First-principles data

Q: What does HSE06 on r2SCAN geometries give for an additional copper atom in an a-C:H matrix with 36 atomic percent hydrogen (charge +1, mean over cells) (remark: not checked against measurements; the glass is a bond-switching model)?
A: The activation barrier for moving 10 Å from the ground-state site is 2.02 eV.

Q: What does r²SCAN give for In-doped wurtzite GaN with In on 8.33% of cation sites ((0001) film at +1% biaxial strain, one quasi-random Ga44In4N48 cell, single domain) (remark: not checked against measurements)?
A: The e33 is 0.90 C/m², the e31 is -0.33 C/m², the e15 is -0.24 C/m² and the piezoelectric stress constant e31,f of a clamped thin film is -0.56 C/m².

Q: What does r²SCAN give for an O atom (bonded to 2 Ga and 2 Zn; 3.81 Å from the defect) at an O vacancy holding one H (charge +1; as H on metal; the missing O was bonded to 2 Ga and 2 Zn; nearest metals Ga at 1.8 Å, Zn at 2.1 Å, Ga at 2.4 Å, Zn at 2.6 Å and Ga at 3.4 Å) in gallium zinc oxide (amorphous, 2 Ga per 1 Zn) (remark: such values missed their lab check; a learned potential made the glass)?
A: The ¹⁷O C_Q is 2.43 MHz and the ηQ is 0.83.

Task: estimate the r2SCAN + T-matrix and Boltzmann transport result for Br_N in GaN (gallium(III) nitride) (charge +2, no free-carrier scattering, 1e20 defects/cm³, 300 K, relaxation-time approximation) (remark: this method missed its lab check on dopants that give free carriers; the defect's scattering is probably a little low).
Answer: frequency below which phonons contribute 50% of κL 1.8 THz and cutoff phonon mean free path for 50% accumulation of κ_lat 1100 nm

Q: What does PBE0-D3(BJ)//ωB97X-D3(BJ) give for the gas-phase dissociative ionization e⁻ + AcOEt → CH3C(O)OCH2 + CH3⁺ + 2 e⁻ (parent molecule: ethyl acetate) (remark: a structure keeps a stray imaginary mode)?
A: The 0 K thermochemical threshold energy is 13.66 eV.

Q: What does r²SCAN give for an In atom (bonded to 5 O; 2.62 Å from the defect) at an O vacancy (charge +2; the missing O was bonded to 2 In, 1 Ga and 1 Zn; nearest metals In at 1.9 Å, Zn at 2.0 Å, Ga at 2.4 Å, In at 2.6 Å and Zn at 3.2 Å) in amorphous In-Ga-Zn-O (In:Ga:Zn = 1:1:4) (remark: such values missed their lab check, which had only other elements; a learned potential made the glass)?
A: The C_Q(¹¹⁵In) is -460 MHz and the ηQ is 0.48.

Q: What does ωB97M-V/SMD//B3LYP-D4 give for the aqueous cleavage of the Si-C bond of SiF3-CH3 (a cluster model of a low-k organosilicate) by F⁻ with NH4⁺ (3 further explicit waters, etchant at 1 mol/L, its parts already together, associative path) (remark: this method missed its lab check; the change with temperature is unreliable)?
A: The Gibbs free energy of activation ΔG‡ at 80 °C for the greatest climb from the reactants or any previously reached minimum is 132.1 kJ/mol and the log10 of the per-bond transition state theory rate in s⁻¹ at 80 °C with 1 M preformed etchant complex is -6.7.

Task: estimate the LDA result for rutile TiO2 with 4 Ti replaced by Al and 2 oxygen vacancies in a supercell of 8 formula units (lowest arrangement found, stress-free, space group P1, the ideal rutile cell's axes a ≤ b) (remark: the same calculation in r2SCAN+rVV10 missed its lab check; the rutile cell is probably only metastable; undoped rutile TiO2 comes out much too soft).
Answer: frequency of the soft mode polarized along a 130 cm^-1, soft-mode frequency along the b axis 115 cm^-1, soft phonon frequency for polarization along c 394 cm^-1, relative weight of the soft mode in the phonon part of the permittivity (E ∥ a) 0.20, soft-mode share of the b-axis lattice permittivity 0.28 and fraction of the c-axis ionic permittivity due to the soft mode 0.17

Task: estimate the HSE result for the Al_Zn-O_i associate in InGaZnO4 (IGZO) [#10] (with its cations ordered, in its lowest form at each charge) (remark: not checked against measurements).
Answer: ε(+1/-1) − E_VBM at ΔV/V = -1.5% (hydrostatic) 1.969 eV, ε(+1/-1) − E_VBM at ΔV/V = +1.5% (hydrostatic) 2.041 eV, (+1/-1) charge transition level above the VBM at -2% biaxial strain in the (001) plane 2.281 eV, (+1/-1) charge transition level above the VBM at +2% biaxial strain in the (001) plane 1.719 eV and ε(+1/-1) − E_VBM under [100] uniaxial stress at -1% strain 2.061 eV

Task: estimate the RPBE result for V_O defect in the interface region of Si4O5N2 on Si(001) (4.7 Å into the amorphous Si4O5N2 from interface 1, total charge 0, reaction: among the atoms of Si-Si + H2, a step that breaks H-H and forms Si-H and Si-H) (remark: one path at one site in one model; a more direct path may be much lower; may include a change elsewhere in the stack; not checked against measurements).
Answer: activation barrier in the forward direction 1.29 eV and backward barrier 3.49 eV

Task: estimate the PBEsol ΔSCF on r2SCAN+rVV10 geometries result for a surface O atom (bonded to Si, and to Ga of the adsorbate; 0.4 Å below the adsorbate-free surface's top heavy atom) beside the adsorbed product of the step Ga-O-H* + HfCl4 → Ga-O-HfCl3* + HCl (earlier: GaMe3 binds at O-H and loses Me as CH4, then H2O replaces the grafted group's Me with OH, releasing CH4 (twice)) on α-cristobalite SiO2(101) with 4.9 single silanols per nm² (coverage 0.61 per nm²) (remark: its lab check passed, but had no case like this; the product may have lower forms).
Answer: O 1s core ionization energy (relative to the vacuum level of the surface with no adsorbate, calibrated using one experimental peak) 536.97 eV and O 1s binding energy shift relative to the substrate peak -0.97 eV

Task: estimate the PW6B95-D3(BJ)//ωB97X-D3(BJ) result for the reactant complex of the gas-phase oxidative addition Rh(C2H4)(acac) + SiH2Cl2 → Rh(SiH2Cl)(C2H4)(acac)Cl (singlet; acac: acetylacetonate) (remark: not checked against measurements).
Answer: enthalpy change from the free reactants at 298 K -171.1 kJ/mol

Task: estimate the ωB97X-D3(BJ) result for gaseous Hf(NMe2)2(OMe)⁺ (singlet, cation of: bis(dimethylamido)(methoxo)hafnium).
Answer: Hf Hirshfeld charge 1.03 e, algebraically smallest sum of Hirshfeld atomic charges over one N(CH₃)₂ ligand 0.01 e, most positive Hirshfeld (stockholder) charge on a coordinated N(CH₃)₂ group 0.05 e and net Hirshfeld charge on the methoxide ligand -0.10 e

Q: What does GGA-PBEsol give for polar orthorhombic (Pca21) ZrO2 with La on 6.25% of the cation sites and compensating vacancies on 1.56% of the O sites (stress-free, one quasi-random Zr30La2O63 cell, uniform polarization reversal through the tetragonal structure) (remark: not checked against measurements)?
A: The polarization reversal barrier is 43.0 meV per formula unit, the energy difference between the reversed and initial states at fixed dopant positions is 35.6 meV per formula unit and the ferroelectric polarization Ps along c, half of the total reversal 2P_s is 46.2 μC/cm2.

Task: estimate the PBEsol + Landauer transport result for Al substituting for Cu at the (112)[1-10] symmetric tilt grain boundary in θ-CuAl2 (1.21 solute atoms per nm²) (remark: the same calculation in r2SCAN missed its lab check on pure metals' clean boundaries; may include another fault beside the boundary; a lower structure may exist; may not be converged).
Answer: ΔRA relative to the clean boundary 0.021 fΩ m², area-normalized resistance 0.537 fΩ m², mean electron reflection probability 35.5 % and G/A (Landauer) 0.6623 ×10¹⁵ S/m²

Task: estimate the r2SCAN-D4//ωB97X-D3(BJ) result for the gas-phase dissociative ionization e⁻ + SnMe3(NHMe) → SnMe3⁺ + NHMe + 2 e⁻ (remark: not checked against measurements).
Answer: 0 K thermochemical threshold energy 9.09 eV